DFT results

HSE predicts that Sr3ZnGe3Si2 (space group P-62m) (remark: doubtful: it includes the strain energy of another functional's geometry) has an enthalpy of formation of -0.25 eV atom⁻¹.